C₁₄H₁₂ClIN₂O₃ in P-1 by HSE06 -> computed Eg 4.0 eV